| Crystal | Symmetry | Case | Method | Result | expt. |
|---|---|---|---|---|---|
| (100)-oriented matlockite-type SrFBr surface | - | d_slab = 8.4 Å | revPBE | E_vac − E_VBM 5.9 eV | - |
| cubic diamond (carbon) | - | (111) slab, H-terminated 12.3 Å slab | DFT (PBEsol) | electron affinity 0.8 eV | - |
| CdHgMg2Se4 | No. 25 | - | DFT (PBE) | volume 28 Å3/atom | - |
| In3Al3Ga2As8 | No. 6 | - | PET-OMAD-S (machine-learned potential) | volume 25 Å3/atom | - |
| Sn4S5TeSe2 | No. 8 | neutral selenium antisite on the sulfur site (site 3 of 4), 24-atom simulation cell, with respect to the elemental phases | PET-OMAD-S (machine-learned potential) | E_f 0.2 eV | - |
| Ti2Rh | I4/mcm | - | AM05 | electronic DOS in a window of about ±0.4 eV centered on the Fermi energy 1.493 states/eV per atom | - |
| HgPb2Sn | No. 8 | - | DFT (PBEsol) | volume 27 Å3/atom | - |
| Sr2F3Cl | No. 160 | - | PBEsol+D3(BJ) | min. optical phonon freq. at Γ (imag. as negative) 67.21 1/cm | - |
| InGaSe2 | No. 160 | - | PBE+D3(BJ) | electron band mass 0.08 m₀ | - |
| (010)-oriented tin(II) sulfide surface | No. 62 | d_slab = 4.0 Å | MS2 | electron affinity 3.9 eV | SnS (Pnma): electron affinity 3.65 eV (single crystal, 300 K, XPS and IPES) |
| Zn5Se3Te2 | Imm2 | (100) surface, 4.1 Å film | HSE06@PBE | calculated bandgap 3.3 eV | - |
| TiVSi2 | Cmmm | (010) surface, 6.3 Å film | DFT (PBEsol) | surface energy per unit area 1.5 J/m^2 | - |